- H interstitial in an amorphous In-Sn mixed oxide (In:Sn = 9:1 by moles of metal), in charge state -1, bonded as H–O(Sn)(In)2 with O–Sn 2.20 Å and O–In 2.26, 2.32 Å, next O 1.39 Å from H: r2SCAN meta-GGA (remark: a learned potential made the glass; this method's wavenumbers just missed their lab check) harmonic O-H stretch wavenumber 2080 cm-1, O-H bond length 1.052 Å, Bader charge of H 0.62 e